First-principles data

With GGA-PBEsol, we obtain for bulk diffusion of Zn in fcc Cu (remark: the same calculation in r2SCAN missed its lab check) a migration barrier of the pair of substitutional Zn and a vacancy on Cu sites of 0.82 eV.